Computed values

| crystal | case | theory | remark | substitution energy [eV] |
|---|---|---|---|---|
| monoclinic WP2 | W-site Sb, 1-in-12 replacement | optB88-vdW | doubtful: it includes the strain energy of another functional's geometry | 4.31 |